crystal, symmetry, case, theory, result
Sc₃Hf₅N₈, #166, "point defect v_Hf[0] (site 2 of 3), 32 atoms per supercell, pure elements as reference", DFT (r2SCAN), E_form 2.70 eV
BaMgAu, P-62m, "(10-10) surface, 14.0 Å film", DFT (PBEsol), average DOS within approximately ±0.2 eV of the Fermi level 0.763 states/eV per atom
V₃Mo, #225, "point defect Nb_Mo, 1 in every 8 substituted", r2SCAN+D3(BJ), average DOS within approximately ±0.4 eV of the Fermi level 1.358 states/eV per atom
(010) ordered PbCdS₁.₅Te₀.₅ surface, #8, film thickness 10.2 Å, DFT (PBEsol), electron affinity χ 3.91 eV